Simulation summary

| Crystal | Space group | Case | Functional | Workfunction [eV] |
|---|---|---|---|---|
| CoGa3 | #136 | (111) surface, outermost layer 2 Ga, subsurface Co | r²SCAN | 4.6 |